crystal, space group, theory, result
CuMnO2, C2/m, r²SCAN+U, "degree of cancellation of the positive thermal expansivity contribution by negative-γ phonon modes at T = 300 K (Hubbard-corrected r2SCAN) 0.00 %; α_V/3 (r2SCAN+U, full QHA, 300 K) 7.6 10⁻⁶/K; Young's modulus × (r2SCAN+U average linear CTE at 300 K)² 6.39 J/(m³ K²)"
NiNd₂BaO₅, Immm, r²SCAN+U, "degree of cancellation of the positive thermal expansivity contribution by negative-γ phonon modes at T = 300 K (Hubbard-corrected r2SCAN) 0.00 %; α_V/3 (r2SCAN+U, full QHA, 300 K) 14.1 10⁻⁶/K"
V₆CuO₁₅, P1, r²SCAN+U, "degree of cancellation of the positive thermal expansivity contribution by negative-γ phonon modes at T = 300 K (Hubbard-corrected r2SCAN) 5 %; α_V/3 (r2SCAN+U, full QHA, 300 K) 7.0 10⁻⁶/K"
Mn₃Rb₂Br₈, R3̄m, r²SCAN+U+rVV10, "degree of cancellation of the positive thermal expansivity contribution by negative-γ phonon modes at T = 300 K (Hubbard-corrected r2SCAN) 1 %; α_V/3 (r2SCAN+U, full QHA, 300 K) 23.9 10⁻⁶/K; Young's modulus times the squared mean linear thermal expansion coefficient at 300 K from dispersion-corrected r2SCAN+U 10.5 J/(m³ K²)"
double perovskite MnNiNd₂O₆, -, r²SCAN+U, "degree of cancellation of the positive thermal expansivity contribution by negative-γ phonon modes at T = 300 K (Hubbard-corrected r2SCAN) 0.00 %; α_V/3 (r2SCAN+U, full QHA, 300 K) 7.0 10⁻⁶/K; relaxation strength for thermoelastic damping at 300 K from r²SCAN+U 7.46 parts per thousand"
NiHfF6, R-3, r²SCAN+U, "degree of cancellation of the positive thermal expansivity contribution by negative-γ phonon modes at T = 300 K (Hubbard-corrected r2SCAN) 7 %; r2SCAN+U linear expansion coefficient α_L along the direction of greatest thermal expansion at 300 K 61.1 10⁻⁶/K; r2SCAN+U minimum linear CTE over all directions at 300 K -11.1 10⁻⁶/K; coefficient of linear thermal expansion α along the lowest-expansion axis (300 K, r²SCAN+U) -11.1 10⁻⁶/K"
NaO3, Imm2, r²SCAN+U, degree of cancellation of the positive thermal expansivity contribution by negative-γ phonon modes at T = 300 K (Hubbard-corrected r2SCAN) 0.00 %; r2SCAN+U minimum linear CTE over all directions at 300 K -0.3 10⁻⁶/K; r2SCAN+U linear expansion coefficient α_L along the direction of greatest thermal expansion at 300 K 66.2 10⁻⁶/K
Mn₁₃Li₁₁O₃₂, C2/m, r²SCAN+U, "degree of cancellation of the positive thermal expansivity contribution by negative-γ phonon modes at T = 300 K (Hubbard-corrected r2SCAN) 0.00 %; α_V/3 (r2SCAN+U, full QHA, 300 K) 10.6 10⁻⁶/K; relaxation strength for thermoelastic damping at 300 K from r²SCAN+U 9.92 parts per thousand"
orthorhombic Ni₃As₂O₈, -, r²SCAN+U, "degree of cancellation of the positive thermal expansivity contribution by negative-γ phonon modes at T = 300 K (Hubbard-corrected r2SCAN) 0.00 %; α_V/3 (r2SCAN+U, full QHA, 300 K) 7.5 10⁻⁶/K"
FeOF, P4₂/m, r²SCAN+U, "degree of cancellation of the positive thermal expansivity contribution by negative-γ phonon modes at T = 300 K (Hubbard-corrected r2SCAN) 3 %; α_V/3 (r2SCAN+U, full QHA, 300 K) 8.3 10⁻⁶/K; r2SCAN+U linear expansion coefficient α_L along the direction of greatest thermal expansion at 300 K 8.8 10⁻⁶/K; r2SCAN+U minimum linear CTE over all directions at 300 K 7.6 10⁻⁶/K; coefficient of linear thermal expansion α along the lowest-expansion axis (300 K, r²SCAN+U) 7.6 10⁻⁶/K"
V₂₅O₃₂, P1, r²SCAN+U, "degree of cancellation of the positive thermal expansivity contribution by negative-γ phonon modes at T = 300 K (Hubbard-corrected r2SCAN) 1 %; α_V/3 (r2SCAN+U, full QHA, 300 K) 6.5 10⁻⁶/K"
delafossite FeCuO₂, -, r²SCAN+U, "degree of cancellation of the positive thermal expansivity contribution by negative-γ phonon modes at T = 300 K (Hubbard-corrected r2SCAN) 5 %; α_V/3 (r2SCAN+U, full QHA, 300 K) 6.0 10⁻⁶/K; Young's modulus × (r2SCAN+U average linear CTE at 300 K)² 4.64 J/(m³ K²)"